DFT results

- SrPb$_2$O$_2$Cl$_2$ (space group #12), atomically thin sheet, N = 2 layers: r2SCAN electron band mass 0.56 m_0